1. CdMgTe2 [No. 1], Cm configuration, 58% heteroatomic pairs: BEEF-vdW (remark: doubtful: it includes the strain energy of another functional's geometry) ΔE vs. Pmc21 order 0.116 meV/atom
2. MgSe2Zn [No. 8]: SG4 ΔE vs. Pmc21 order 5.994 meV/atom